DFT results

Within HSE, Nb2Ta (C2/m, monoclinic) is found to have a B0 of 189 GPa. Within PET-OMAD-S (machine-learned potential), Sc2AuCuGe2 (P3m1, trigonal) is found to have a B0 of 108 GPa. Within GGA-PBEsol, HfNbAg (P4/nmm, tetragonal) is found to have a B0 of 146 GPa. Zn7Se6Te (Imm2, orthorhombic) was studied in PET-OMAD-S (machine-learned potential), where its B0 equals 60 GPa. MoNiGa (Imma, orthorhombic) was studied in PET-OMat-S (machine-learned potential), where its B0 equals 200 GPa. VWN (P31m, trigonal) was studied in GGA-PBEsol, where its B0 equals 321 GPa. Within PET-MAD-S 1.6 (machine-learned potential), BaSr2Pb3SeS5 (Cm) is found to have a B0 of 49 GPa. Mg4Au2In (R-3m, rhombohedral) was studied in GGA-PBEsol, where its B0 equals 63 GPa. Within PET-OMat-S (machine-learned potential), La2Fe2MnRhSi4 (C222, orthorhombic) is found to have a B0 of 109 GPa. CuPd5As (P4/mmm, tetragonal) was studied in SevenNet-0 (machine-learned potential), where its B0 equals 149 GPa. CaLaRh2 (P4/mmm, tetragonal) was studied in GGA-PBEsol, where its B0 equals 81 GPa. Within PET-OMat-S (machine-learned potential), Cu2C (Fm-3m) is found to have a B0 of 180 GPa.